With r2SCAN meta-GGA, we obtain for interstitial fluorine atom at a 90° Shockley partial dislocation in Si (Fd3̄m) (Burgers vector 1/6⟨112⟩, line along ⟨110⟩, glide plane (111), core structure: glide set, with the single-period reconstruction, one defect per 15.4 Å of line) a distance between fluorine and its closest atom in the bulk, charge +1 of 1.75 Å and a net charge on the fluorine atom from Löwdin population analysis, for the bulk defect with total charge +1 of -0.41 e.